DFT results

[PBEsol] InCo2Cr (space group I4/mmm, tetragonal): calculated bandgap energy = 0.00 eV
[PBEsol] Cs2K3LiF6 (space group C2): volume per atom = 20.3 A^3/atom
[TM] YGe3 (space group Pm-3m, cubic): electronic density of states near the Fermi level (within about 0.2 eV) = 0.503 states/eV per atom
[PBEsol] Mg2Cd2Zn2Te5Se (space group C2): average electron effective mass = 0.10 m_0
[r2SCAN] RbReCl6 (space group R-3): ΔE_f = -1.23 eV atom⁻¹
[HSE06] Na3AgCl3Br (space group Pm-3m): ΔE_f = -1.55 eV atom⁻¹
[PBEsol] Pt2Ni2Ti (space group C2/m, monoclinic): bulk modulus B = 238 GPa
[PET-OMat-S (machine-learned potential)] MgGa2GeN4 (space group I-42m), -0.5% uniaxial strain along [001]: volume per atom = 11.9 A^3/atom